Computed values

LiMnO4·3H2O (P63mc, hexagonal)
functional: r²SCAN
volume: 9.1 Å³/atom

V5Si3N (P63/mcm, hexagonal)
functional: derived from r2SCAN and from the RPA on formation and cohesion (on r2SCAN's orbitals)
RPA–DFT formation energy discrepancy: 0.092 eV per atom

Li2HgGeSe4(103) slab (I-42m, tetragonal)
functional: r²SCAN
surface energy γ: 0.41 J m-2

NaAlS2 (I-42d)
functional: diffusion Monte Carlo on cohesion (with LDA's fixed nodes)
diffusion Monte Carlo cohesive energy: 4.09 eV per atom